Simulation summary

[r²SCAN] Ta3Mo2Pd (P4/mmm) (remark: metallic, and in good metals electrons carry most of the heat): Pugh's ratio B/G = 3.17, longitudinal elastic wave velocity (vl) = 4.82 km/s, speed of sound (transverse waves) = 2.27 km/s, average speed of sound = 2.56 km/s, ΘD = 298 K, minimum lattice thermal conductivity κ_min = 0.80 W/(m·K)
[r²SCAN+SOC] triclinic Cs2PS5 (#2): energy separation of the spin-split valence bands = 0.00 meV, valence-band spin-splitting strength αv = 0.00 eV Å, magnitude of the conduction-band spin splitting = 0.00 meV, CB spin-splitting coefficient α = 0.00 eV Å
[r²SCAN] tetragonal MgPt4In3 (#139): mean Bader basin volume V_Bader of Mg = 5.4 Å³, mean Bader basin volume V_Bader of Pt = 22.0 Å³, mean Bader basin volume V_Bader of In = 14.8 Å³
[r²SCAN] monoclinic Ba2Pt6InGe (#12): average partial charge on barium by Bader partitioning = 1.38 e, average partial charge on platinum by Bader partitioning = -0.66 e, average partial charge on indium by Bader partitioning = 0.65 e, average partial charge on germanium by Bader partitioning = 0.54 e